Calculated properties

MgAu$_2$In$_2$ [Pmmn] / r2SCAN / interband ε$_2$ at 0.5 eV 49 / interband ε$_2$ at 0.75 eV 37 / interband ε$_2$ at 1 eV 30 / interband ε$_2$ at 1.25 eV 26 / interband ε$_2$ at 1.5 eV 23 / interband ε$_2$ at 2 eV 17
HfRh$_2$Si$_2$ [I4/mmm] / r2SCAN / interband ε$_2$ at 3 eV 11 / interband ε$_2$ at 5 eV 8.1
InMo$_3$Se$_3$ [P6$_3$/m] / r2SCAN+rVV10 / interband ε$_2$ at 3 eV 17 / interband ε$_2$ at 5 eV 15
Ca$_5$Rh$_{19}$P$_{12}$ [P-62m] / r2SCAN / interband ε$_2$ at 0.5 eV 62 / interband ε$_2$ at 0.75 eV 39 / interband ε$_2$ at 1 eV 26 / interband ε$_2$ at 1.25 eV 25 / interband ε$_2$ at 1.5 eV 23 / interband ε$_2$ at 2 eV 23
BaCuSb$_3$ [Cmcm] / r2SCAN+rVV10 / interband ε$_2$ at 0.5 eV 41 / interband ε$_2$ at 0.75 eV 26 / interband ε$_2$ at 1 eV 17 / interband ε$_2$ at 1.25 eV 20 / interband ε$_2$ at 1.5 eV 19 / interband ε$_2$ at 2 eV 15
ordered YSb$_{0.2}$As$_{0.8}$ [I4/m] / r2SCAN+rVV10 / interband ε$_2$ at 3 eV 9.9 / interband ε$_2$ at 5 eV 9.3
Sc$_3$TaNb$_2$C$_6$ [C2/m] / r2SCAN / interband ε$_2$ at 3 eV 9.3 / interband ε$_2$ at 5 eV 10
ThCuIn [F-43m] / r2SCAN / interband ε$_2$ at 3 eV 14 / interband ε$_2$ at 5 eV 8.4
YPdAs$_2$ [P4/nmm] / r2SCAN / interband ε$_2$ at 3 eV 10 / interband ε$_2$ at 5 eV 6.2
Y$_2$PdSn$_3$ [Cm] / r2SCAN / interband ε$_2$ at 0.5 eV 86 / interband ε$_2$ at 0.75 eV 53 / interband ε$_2$ at 1 eV 37 / interband ε$_2$ at 1.25 eV 30 / interband ε$_2$ at 1.5 eV 23 / interband ε$_2$ at 2 eV 23
Ti3AgN [Pm-3m] / r2SCAN / interband ε$_2$ at 0.5 eV 36 / interband ε$_2$ at 0.75 eV 24 / interband ε$_2$ at 1 eV 27 / interband ε$_2$ at 1.25 eV 24 / interband ε$_2$ at 1.5 eV 34 / interband ε$_2$ at 2 eV 23
Ca$_2$Pt$_8$P [Amm2] / r2SCAN / interband ε$_2$ at 0.5 eV 83 / interband ε$_2$ at 0.75 eV 52 / interband ε$_2$ at 1 eV 46 / interband ε$_2$ at 1.25 eV 38 / interband ε$_2$ at 1.5 eV 32 / interband ε$_2$ at 2 eV 23
La$_2$Pd$_6$Ge [C2/m] / r2SCAN / interband ε$_2$ at 0.5 eV 43 / interband ε$_2$ at 0.75 eV 32 / interband ε$_2$ at 1 eV 21 / interband ε$_2$ at 1.25 eV 22 / interband ε$_2$ at 1.5 eV 24 / interband ε$_2$ at 2 eV 16
Ba$_2$Pd$_6$PtP [C2/m] / r2SCAN / interband ε$_2$ at 3 eV 11 / interband ε$_2$ at 5 eV 5.0
La$_3$Cu$_6$Ga$_5$ [Immm] / r2SCAN / interband ε$_2$ at 3 eV 13 / interband ε$_2$ at 5 eV 8.8
ScHfPd$_2$ [Fm-3m] / r2SCAN / interband ε$_2$ at 3 eV 3.5 / interband ε$_2$ at 5 eV 14
YPdZnSi$_2$ [I-4m2] / r2SCAN / interband ε$_2$ at 0.5 eV 0.82 / interband ε$_2$ at 0.75 eV 13 / interband ε$_2$ at 1 eV 43 / interband ε$_2$ at 1.25 eV 24 / interband ε$_2$ at 1.5 eV 19 / interband ε$_2$ at 2 eV 20
full-Heusler Fe$_2$VGa / r2SCAN / interband ε$_2$ at 0.5 eV 60 / interband ε$_2$ at 0.75 eV 40 / interband ε$_2$ at 1 eV 31 / interband ε$_2$ at 1.25 eV 31 / interband ε$_2$ at 1.5 eV 30 / interband ε$_2$ at 2 eV 21
Ca$_2$Pd$_3$GaGe$_4$ [P-4m2] / r2SCAN / interband ε$_2$ at 3 eV 10 / interband ε$_2$ at 5 eV 7.1
ordered Ba$_{0.5}$Ca$_{0.5}$Ga [Pnma] / r2SCAN / interband ε$_2$ at 0.5 eV 32 / interband ε$_2$ at 0.75 eV 22 / interband ε$_2$ at 1 eV 16 / interband ε$_2$ at 1.25 eV 17 / interband ε$_2$ at 1.5 eV 19 / interband ε$_2$ at 2 eV 20
NbCuGa [I4/mmm] / r2SCAN / interband ε$_2$ at 3 eV 19 / interband ε$_2$ at 5 eV 8.1
Ta3Nb2Pt [P4/mmm] / r2SCAN / interband ε$_2$ at 0.5 eV 106 / interband ε$_2$ at 0.75 eV 73 / interband ε$_2$ at 1 eV 58 / interband ε$_2$ at 1.25 eV 41 / interband ε$_2$ at 1.5 eV 28 / interband ε$_2$ at 2 eV 23
SrAu$_6$Ge$_3$ [R3] / r2SCAN / interband ε$_2$ at 3 eV 12 / interband ε$_2$ at 5 eV 5.1
La$_5$PdAg$_2$ [Pbam] / r2SCAN / interband ε$_2$ at 0.5 eV 76 / interband ε$_2$ at 0.75 eV 57 / interband ε$_2$ at 1 eV 45 / interband ε$_2$ at 1.25 eV 34 / interband ε$_2$ at 1.5 eV 26 / interband ε$_2$ at 2 eV 17